HSE06 on r²SCAN geometries predicts that an In atom (bonded to 5 O; 2.48 Å from the defect) at interstitial H (charge +1; as a hydroxyl; nearest metals In at 2.5 Å, In at 2.7 Å, In at 2.7 Å, Ga at 2.7 Å and Ga at 2.8 Å) in InGaZnO₄ in the amorphous phase (remark: such values missed their lab check, which had only other elements; a learned potential made the glass) has a quadrupole coupling C_Q of ¹¹⁵In of -303 MHz.